Y2Zn3Zr (10-10) (P-3m1, No. 164) (12.6 Å thick film) was studied in DFT (r2SCAN), where its average nearest-neighbor distance equals 2.912 Å, its z_max − z_min of the slab's atomic positions equals 11.28 Å and its minimum interatomic distance equals 2.810 Å. Within DFT (PBEsol), the (100) surface of MgVGe (P4/nmm) (5.7 Å film) is found to have an average nearest-neighbor distance of 2.571 Å, a z_max − z_min of the slab's atomic positions of 4.026 Å and a minimum interatomic distance of 2.476 Å. Within DFT (r2SCAN), Mo2RuTe4 (001) (P-1, No. 2) (14.1 Å thick film) is found to have an average nearest-neighbor distance of 2.665 Å, a z_max − z_min of the slab's atomic positions of 12.86 Å and a minimum interatomic distance of 2.633 Å. Within DFT (r2SCAN), Au4HfMg3 (110) (P4/mmm, No. 123) (4.6 Å thick film) is found to have an average nearest-neighbor distance of 2.776 Å, a z_max − z_min of the slab's atomic positions of 2.718 Å and a minimum interatomic distance of 2.756 Å. Within DFT (PBEsol), a (100) film of VZnGa2 (about 9 Å thick, with Nb for the outermost V) is found to have an average nearest-neighbor distance of 2.584 Å, a z_max − z_min of the atomic positions of 7.565 Å and a shortest interatomic distance between a substituted site and the remainder of the film of 2.609 Å. AgNiZr4 (101) (P4/mcc, No. 124) (8.2 Å thick film) was studied in DFT (r2SCAN), where its average nearest-neighbor distance equals 2.668 Å, its z_max − z_min of the slab's atomic positions equals 6.837 Å and its minimum interatomic distance equals 2.515 Å. Within DFT (r2SCAN), GeNiRuSi (100) (P21, No. 4) (4.6 Å thick film) is found to have an average nearest-neighbor distance of 2.332 Å, a z_max − z_min of the slab's atomic positions of 3.631 Å and a minimum interatomic distance of 2.304 Å. HfO2 (100) (C2/m, No. 12) (7.7 Å thick film) was studied in DFT (r2SCAN), where its average nearest-neighbor distance equals 1.993 Å, its z_max − z_min of the slab's atomic positions equals 6.976 Å and its minimum interatomic distance equals 1.928 Å. Within hybrid DFT (HSE06), BaO2Zn (010) (Pna21, No. 33) (7.3 Å thick film) is found to have an average nearest-neighbor distance of 2.054 Å, a z_max − z_min of the slab's atomic positions of 5.987 Å and a minimum interatomic distance of 1.852 Å. Al3Sc5 (100) (I4/mmm, No. 139) (10.9 Å thick film) was studied in DFT (r2SCAN), where its average nearest-neighbor distance equals 2.932 Å, its z_max − z_min of the slab's atomic positions equals 8.794 Å and its minimum interatomic distance equals 2.874 Å. Fe4MnV5 (101) (P4/mmm, No. 123) (11.1 Å thick film) was studied in DFT (PBEsol), where its average nearest-neighbor distance equals 2.375 Å, its z_max − z_min of the slab's atomic positions equals 10.26 Å and its minimum interatomic distance equals 2.241 Å. Within DFT (r2SCAN), Ag2Cr2S6Si (010) (C2/m, No. 12) (5.1 Å thick film) (remark: not the ground state) is found to have an average nearest-neighbor distance of 2.335 Å, a z_max − z_min of the slab's atomic positions of 3.360 Å and a minimum interatomic distance of 2.295 Å.